DFT results

r2SCAN run on tetragonal CuPN2 [No. 122] finished: calculated VBM–CBM gap = 2.13 eV
HSE06 run on AgInTe0.2S1.8 [No. 122], random solid solution finished: calculated VBM–CBM gap = 1.31 eV
HSE06 run on Gd0.5Y0.5AlO3 [No. 62], random solid solution finished: calculated VBM–CBM gap = 7.09 eV
r2SCAN run on cubic Zr2C [No. 227] finished: calculated VBM–CBM gap = 0.00 eV
HSE06 run on La2NiPt0.75Ti0.25O6 [No. 14], random solid solution finished: calculated VBM–CBM gap = 3.61 eV
HSE06 run on LuV0.75Co0.25O3 [Pnma], random alloy finished: calculated VBM–CBM gap = 1.70 eV
HSE06 run on CuBS1.25Se0.75 [No. 122], random solid solution finished: calculated VBM–CBM gap = 2.50 eV
HSE06 run on BaMo0.25Zr0.75O3 [No. 221], random solid solution finished: calculated VBM–CBM gap = 1.25 eV
HSE06 run on Ni0.5Fe1.5GeO4 [No. 227], random solid solution finished: calculated VBM–CBM gap = 2.04 eV
HSE06 run on Pb0.756Zn0.244Se [Fm-3m], random alloy (remark: The cell didn't keep the structure that is given, since its atoms moved up to 1.0 Å from their sites, so its values are those of a distorted form) finished: calculated VBM–CBM gap = 1.42 eV
HSE06 run on Ca0.125La0.875VO3 [No. 62], random solid solution finished: calculated VBM–CBM gap = 1.64 eV
r2SCAN+rVV10 run on orthorhombic Ba2AsSe3Br [No. 62] finished: calculated VBM–CBM gap = 2.07 eV
r2SCAN run on monoclinic AgCu2O2(SO4)2 [No. 12] finished: calculated VBM–CBM gap = 0.00 eV
HSE06 run on Y0.625Gd0.375TiO3 [No. 62], random solid solution finished: calculated VBM–CBM gap = 2.12 eV
HSE06 run on SrHf0.125Zr0.875O3 [No. 140], random solid solution (remark: The cell didn't keep the structure that is given, since the atoms of one kind of site moved 0.37 Å together, so its values are those of a distorted form) finished: calculated VBM–CBM gap = 5.35 eV
r2SCAN+U run on cubic BaSrBiFeO6 [No. 216] finished: calculated VBM–CBM gap = 0.58 eV